Calculated properties

formula & system & method & remark & activation barrier (from the adsorbed state) [eV] & transition-state energy (relative to the separated reactants) [eV] & reverse barrier (from the adsorbed state) [eV] & overall barrier (largest rise from any state to a later one, desorption included) [eV] \\
\hline
(101) face of α-cristobalite (SiO$_2$) bearing 4.9 NH$_2$ per square nanometre & reaction N-H* + MgCp2 → N-Mg(C5H5)* + CpH (first ligand exchange), lateral cell size 1.63 nm² & HSE06-D3(BJ)//r2SCAN+rVV10 & r2SCAN+rVV10 missed its lab check on barriers; the surface is metastable, as it has a lower form & 0.94 & -0.19 & 0.45 & 0.94 \\